Simulation summary

compound; space group; system; theory; remark; isotropic HFCC of ⁸⁹Y [MHz]; anisotropic ⁸⁹Y hyperfine parameter b (A∥ = a + 2b) [MHz]
cubic Y2O3; Ia-3; Ca on Y's site, charge 0, spin 1/2, on the Y site with 6 O at a mean 2.28 Å, about C1 symmetry, nucleus: Y with 6 O at 2.22 to 2.31 Å, 2.3 Å from the atom with the most spin; HSE06; "a lower, rearranged state exists; the isotropic part lacks core polarization"; 7.51; -0.28